Simulation summary

[HSE06] CaGeO3 (space group I41/a): theoretical smallest direct gap = 4.65 eV
[HSE06] ilmenite-type ZnGeO₃: theoretical smallest direct gap = 4.64 eV, theoretical E_g (with SOC) = 4.45 eV, crystallographic density D_x = 6.25 g/cm3, formation energy ΔE_cp relative to the most competing phases = 37 meV per atom
[HSE06] Ba₂HfTiO₆ (space group P4mm): theoretical smallest direct gap = 4.14 eV, theoretical E_g (with SOC) = 4.10 eV, crystallographic density D_x = 7.22 g/cm3, formation energy ΔE_cp relative to the most competing phases = 1 meV per atom; vs expt.: BaHf0.5Ti0.5O3 (alloy, amorphous): optical gap 4.6 eV (film, direct allowed transition fit, spectroscopic ellipsometry)
[HSE06] LaCuSe₂ (space group P3m1): theoretical smallest direct gap = 2.52 eV, theoretical E_g (with SOC) = 2.08 eV